First-principles data

According to r²SCAN+U+rVV10, the (211) facet of B-site ordered inverse spinel Fe₂NiO₄ (No. 91) (remark: may be polar) has an E_surf of 1.8 J m-2.
At the r²SCAN+rVV10 level, the (001) surface of Ta6ReAu (P4/mmm) shows an E_surf of 2.3 J m-2.
At the DFT-r2SCAN level, the (010) facet of triclinic Co₈Ge₈PdTe₇ (No. 1) (nonmagnetic calculation) (remark: may be polar) shows an E_surf of 0.8 J m-2.
According to DFT-r2SCAN, the (310) facet of monoclinic La₃Pt₄Zn₇ (No. 12) has an E_surf of 1.1 J m-2.
At the DFT-PBEsol level, the (111) facet of cubic B₆Ca (No. 221) shows an E_surf of 2.1 J m-2.
According to DFT-r2SCAN, the (110) facet of orthorhombic IrNTi₃ (No. 63) has an E_surf of 2.5 J m-2.
At the DFT-r2SCAN level, the (101) facet of tetragonal Cd₄Mg₁₁SnTe₁₆ (No. 121) shows an E_surf of 0.3 J m-2.
At the DFT-r2SCAN level, the (105) facet of tetragonal GeO₈Zr₃ (No. 121) shows an E_surf of 1.6 J m-2.
According to r²SCAN+rVV10, the (100) facet of tetragonal As₂OSc₄ (No. 139) has an E_surf of 1.2 J m-2.
According to DFT-r2SCAN, the (001) facet of stannite Cu₂GeHgTe₄ (No. 121) (same facet, different termination) has an E_surf of 0.5 J m-2.
According to DFT-r2SCAN, the (210) facet of tetragonal Ag₂NbO₆Ta (No. 123) has an E_surf of 1.1 J m-2.
At the DFT-r2SCAN level, the (110) facet of A-site-ordered perovskite Cu₃O₁₂Ru₄Sr shows an E_surf of 1.5 J m-2.
According to DFT-r2SCAN, the (101) facet of tetragonal As₂O₂Sr₂Zn₃ (No. 139) has an E_surf of 0.9 J m-2.
At the DFT-r2SCAN level, the (100) facet of tetragonal ordered ZnSe₀.₈S₀.₂ (No. 119) shows an E_surf of 0.4 J m-2.
At the r²SCAN+rVV10 level, the (110) facet of tetragonal CuHgTe₂ (No. 122) shows an E_surf of 0.4 J m-2.
At the r²SCAN+rVV10 level, the (11-20) facet of rhombohedral Cd₃In₂Se₆ (No. 146) shows an E_surf of 0.5 J m-2.
At the DFT-r2SCAN level, the (11-2) facet of monoclinic Ga₄Mn₃ (No. 12) shows an E_surf of 1.0 J m-2.
At the r²SCAN+rVV10 level, the (111) facet of monoclinic BiSbTe₄Tl₂ (No. 10) shows an E_surf of 0.3 J m-2.
At the DFT-r2SCAN level, the (101) surface of TbNb2Al4 (I4/mmm) shows an E_surf of 1.8 J m-2.
According to DFT-r2SCAN, the (110) facet of cubic MnOsTa₂ (No. 225) has an E_surf of 2.6 J m-2.
According to r²SCAN+rVV10, the (0001) surface of Sc10Ge3Sb3 (P-62m) has an E_surf of 1.3 J m-2.
At the r²SCAN+rVV10 level, the (102) surface of Hg3ZnSe4 (I-42m) shows an E_surf of 0.4 J m-2.
According to r²SCAN+rVV10, the (10-10) facet of hexagonal Se₄Ta₃ (No. 176) has an E_surf of 0.8 J m-2.
According to DFT-r2SCAN, the (211) facet of chalcopyrite GaLiTe₂ (No. 122) has an E_surf of 0.4 J m-2.
At the DFT-PBEsol level, the (100) facet of tetragonal Mo₂NbO₆ (No. 136) shows an E_surf of 1.3 J m-2.
According to r²SCAN+rVV10, the (110) facet of monoclinic AsCaKTe₃ (No. 14) has an E_surf of 0.3 J m-2.
At the DFT-r2SCAN level, the (151) facet of orthorhombic Au₄Ge₂La (No. 65) shows an E_surf of 0.8 J m-2.
According to r²SCAN+rVV10, the (1-10) facet of triclinic OSe₄₇Si₂₄ (No. 1) has an E_surf of 0.1 J m-2.
According to DFT-r2SCAN, the (121) surface of BiMoO4 (Pnna) has an E_surf of 0.7 J m-2.
According to DFT-r2SCAN, the (-112) facet of triclinic Bi₄O₇ (No. 2) (remark: perhaps lowered by a distortion) has an E_surf of 0.7 J m-2.
At the DFT-r2SCAN level, the (112) facet of triclinic Ag₁₅Al₁₆LiS₂₄Se₈ (No. 1) shows an E_surf of 0.5 J m-2.
According to DFT-r2SCAN, the (110) facet of orthorhombic Pt₁₀Zr₇ (No. 64) has an E_surf of 1.9 J m-2.